In6WO12 (R-3), O vacancy defect (VO), at (0.02, 0.18, 0.88), Wyckoff 18f / r²SCAN with HSE06 band edges (remark: further charges may be stable) / charge-state transition level (2+/+) referenced to the VBM 3.28 eV / charge-state transition level (2+/+) under the CBM 0.42 eV
AgCuGa2Se4 (I-4), Mg replacing Cu (MgCu) / r²SCAN with HSE06 band edges / charge-state transition level (+/0) referenced to the VBM 1.30 eV / charge-state transition level (+/0) under the CBM 0.01 eV
sillenite-type Bi12TiO20, Pb replacing Bi (PbBi) / HSE / charge-state transition level (+/-) referenced to the VBM 1.01 eV / charge-state transition level (+/-) under the CBM 2.52 eV
Cu2O (Pn-3m), Cl on O's site next to interstitial H / HSE / charge-state transition level (2+/+) referenced to the VBM 0.17 eV / charge-state transition level (2+/+) under the CBM 1.86 eV / charge-state transition level (+/0) referenced to the VBM 0.39 eV / charge-state transition level (+/0) under the CBM 1.64 eV / charge-state transition level (0/-) referenced to the VBM 1.72 eV / charge-state transition level (0/-) under the CBM 0.31 eV
antipolar orthorhombic ZrO2, Zr vacancy defect (VZr) / r²SCAN with HSE06 band edges (remark: further charges may be stable) / charge-state transition level (2+/+) referenced to the VBM 1.07 eV / charge-state transition level (2+/+) under the CBM 4.30 eV / charge-state transition level (+/0) referenced to the VBM 1.26 eV / charge-state transition level (+/0) under the CBM 4.12 eV / charge-state transition level (0/-) referenced to the VBM 1.47 eV / charge-state transition level (0/-) under the CBM 3.91 eV
CaIn2P2 (P6_3/mmc), C replacing P (CP) / HSE / charge-state transition level (0/-) referenced to the VBM 0.01 eV / charge-state transition level (0/-) under the CBM 1.11 eV
α-quartz SiO2 (P3221), F on O's site next to Mg on Si's site / PBE0 (remark: the host may rearrange around F_O–Mg_Si(+2); the host may rearrange around F_O–Mg_Si(+1)) / charge-state transition level (2+/+) referenced to the VBM 0.89 eV
CaIn2F8 (C2/m), Sn replacing In (SnIn) / HSE / charge-state transition level (+/-) referenced to the VBM 5.43 eV / charge-state transition level (+/-) under the CBM 1.47 eV